DFT results

bare Ru(0001) surface, reaction [C5H14NSi]* + NiCp2 → C5H5* + [C5H14NSi]Ni(C5H5)* (NiCp2 = bis(cyclopentadienyl)nickel) at a full inhibitor layer of (dimethylamino)trimethylsilane (bound by SiMe3(NMe2) → SiC5H14N* + ½ H2; 1.9 per nm²), 1.57 nm² of surface per supercell | r2SCAN+rVV10 (remark: not checked against measurements; from a constrained structure, not a true saddle) | TS energy relative to separated reactants 2.77 eV | activation barrier from the adsorbed state 3.29 eV
bare W(110), reaction [C6H5N]H* + SiH3(NSi2H6) → [C6H5N]SiH3* + disilazane at a full inhibitor layer of aniline (bound by aniline → C6H6N* + ½ H2; 2.7 per nm²), 1.48 nm² cell | optB88-vdW//r2SCAN+rVV10 (remark: not checked against measurements; from a constrained structure, not a true saddle) | TS energy relative to separated reactants -0.11 eV | activation barrier from the adsorbed state 0.67 eV
bare Cu(111) surface, reaction Ru(PhEt)(Et-chd) → Ru(PhEt)* + Et-chd* (Ru(PhEt)(Et-chd) = (1-ethyl-1,4-cyclohexadiene)(ethylbenzene)ruthenium) at a full inhibitor layer of acetylacetone (enol) (bound by Hacac → C5H7O2* + ½ H2; 2.7 per nm²), 1.48 nm² of surface per supercell | rev-vdW-DF2//r2SCAN+rVV10 (remark: not checked against measurements; a spectator ligand has slipped on or left its metal; an unconfirmed saddle; the inhibitors move aside, over an unknown barrier) | TS energy relative to separated reactants 2.15 eV | activation barrier from the adsorbed state 2.80 eV | E<sub>TS</sub>(inhibited) − E<sub>TS</sub>(uninhibited), each at its best site 1.93 eV
a-HfO<sub>2</sub> with an OH site density of 6.7 sites/nm², reaction O-H* + HfCp(OMe)3 → O-Hf(OMe)3* + CpH (HfCp(OMe)3 = (cyclopentadienyl)trimethoxohafnium) at a full inhibitor layer of butanethiol (bound by BuSH + OH* → C4H9S* + H2O; 3.3 per nm²), 1.19 nm² of surface per supercell | rev-vdW-DF2//r2SCAN+rVV10 (remark: not checked against measurements; one patch of a glass that a learned potential made) | TS energy relative to separated reactants 0.80 eV | activation barrier from the adsorbed state 1.45 eV | E<sub>TS</sub>(inhibited) − E<sub>TS</sub>(uninhibited), each at its best site 2.08 eV | reaction energy with the products still adsorbed, referenced to the separated reactants 0.24 eV | ΔE, separated reactants → separated products 0.62 eV
a-SiO<sub>2</sub> with an OH site density of 4.1 sites/nm², reaction O-[C3H9Si]* + NiCp2 → O-Ni(C5H5)* + [C3H9Si]C5H5 (NiCp2 = bis(cyclopentadienyl)nickel) at a full inhibitor layer of (dimethylamino)trimethylsilane (bound by SiMe3(NMe2) + H* → SiC3H9* + C2H7N; 2.8 per nm²), less one molecule per cell,, 1.45 nm² of surface per supercell | rev-vdW-DF2//r2SCAN+rVV10 (remark: not checked against measurements; a higher saddle may lie on the way; an unconfirmed saddle; one patch of a glass that a learned potential made; the slab has a lower form) | TS energy relative to separated reactants 2.83 eV | activation barrier from the adsorbed state 3.47 eV
bare TiN(100), reaction [CH3O]* + Ru(tmm)(CO)3 → [CH3O]Ru(tmm)(CO)2* + CO (Ru(tmm)(CO)3 = tricarbonyl(trimethylenemethane)ruthenium) at a full inhibitor layer of trimethoxy(phenyl)silane (bound by SiPh(OMe)3 → SiC8H11O2* + CH3O*; 1.1 per nm²), 1.78 nm² cell | optB88-vdW//r2SCAN+rVV10 (remark: not checked against measurements; from a constrained structure, not a true saddle) | TS energy relative to separated reactants 0.94 eV | activation barrier from the adsorbed state 1.89 eV